Crystal & Space group & Case & Method & Remark & Result \\
\hline
Al4Ni2CoRu & #123 & - & r2SCAN+rVV10 & - & density of states N(E) averaged over approximately E_F ± 0.4 eV 0.268 states/eV per atom; spin polarization near the Fermi level 18.35 %; maximum site-projected spin moment 1.047 μ_B \\
InAuSb & #216 & In_Au^{0} defect, cell size N_atoms = 48 & r2SCAN+D3(BJ)-ATM+SOC & - & density of states N(E) averaged over approximately E_F ± 0.4 eV 0.488 states/eV per atom \\
Cu2Ti3O8 & C2/m & - & r2SCAN meta-GGA & not the ground state & unit-cell parameter a 9.656 angstrom; cell length b 5.796 angstrom; unit-cell edge length c 5.114 angstrom \\
Ni2ZrSi2 & #139 & - & HSEsol & - & density of states N(E) averaged over approximately E_F ± 0.4 eV 0.387 states/eV per atom \\
KAs2(010) surface & #12 & 10.9 Å thick layer & HISS & - & ionisation energy 3.8 eV \\
Al3Cu2Ag2 & #160 & V_Ag^{0} defect (next to 9 Ag and 3 Cu), cell size N_atoms = 28 & HSE06 hybrid DFT & - & density of states N(E) averaged over approximately E_F ± 0.4 eV 0.237 states/eV per atom \\
Ca2RaAs2 & #164 & - & DFT-LDA & doubtful & reciprocal of the direction-averaged inverse hole effective mass 1.009 m_e \\
Ga3Co4Ge(110) surface & #123 & 10.0 Å thick layer & HSE06 hybrid DFT & - & computed bandgap 0.0 eV \\
SnTi2Mg & #123 & Pb_Mg defect, with 25% lead & DFT (PBEsol) & - & density of states N(E) averaged over approximately E_F ± 0.4 eV 0.927 states/eV per atom \\
Sc4Al3N7 & Cm & neutral Al vacancy (site 1 of 3), 42-atom cell & DFT (PBEsol) & - & computed maximum gap around the Fermi energy 0.650 eV; computed energy gap between occupied and unoccupied states 0.000 eV \\
BaSnS3 & P4mm & - & r2SCAN meta-GGA & - & V/N 28 Å^3/atom \\
η-carbide-type Cu3Ti3O & - & - & DFT (PBEsol) & - & formation energy per atom -0.9 eV/atom \\
InZnGeN3 & #4 & Si_Ge defect, 1 in every 6 substituted & DFT-LDA & doubtful: it includes the strain energy of another functional's geometry & energy of substitution -2.2 eV \\
Pt3CaB & #187 & O_i^{0} defect, 30-site supercell, all Δμ = 0 relative to the elemental phases & DFT-LDA & doubtful: it includes the strain energy of another functional's geometry & E_form -1.4 eV \\
Hg3ZnTe4 & R3m & - & HSEsol & - & computed energy gap between occupied and unoccupied states 0.181 eV \\
CoRuHfSc & #216 & Rh_Co defect, 1 in every 8 substituted & HSE06 hybrid DFT & doubtful: the cells may be in different spin or electronic states, so their differences needn't come from the stated change & energy of substitution -5.8 eV \\
MnCaSb2(100) surface & #129 & 8.6 Å thick layer & DFT (PBEsol) & not the ground state & vacuum work function 3.7 eV \\
GeSi2N4 & #11 & Sn_Si defect (site 1 of 2), 1 in every 8 substituted & mBEEF & - & computed maximum gap around the Fermi energy 3.677 eV; computed energy gap between occupied and unoccupied states 3.677 eV \\
Zn6TiMg & #123 & Ca_Mg defect, 1 in every 4 substituted & vdW-DF2 & - & density of states N(E) averaged over approximately E_F ± 0.4 eV 0.599 states/eV per atom \\
Sr5Mg & R32 & Hf substituting for Sr (next to 3 Mg and 9 Sr), 1 in 20 & PET-OMat-S (machine-learned potential) & - & energy of substitution 2.3 eV \\
CaFeNiSi2 & I-4m2 & (100) surface, 11.6 Å film & WC & - & computed bandgap 0.0 eV \\
Mn2N & #162 & C_N defect (site 1 of 2), 1 in every 9 substituted & SevenNet-l3i5 (machine-learned potential) & - & energy of substitution 0.2 eV \\
ordered Mg0.2Hg0.4Zn0.4Se(100) surface & #119 & 6.2 Å thick layer & HISS & - & electron affinity (EA) 3.9 eV \\
ordered Cd0.75Zn0.25S0.75Te0.25(010) surface & #8 & 4.1 Å thick layer & r2SCAN meta-GGA & - & electron affinity (EA) 3.4 eV \\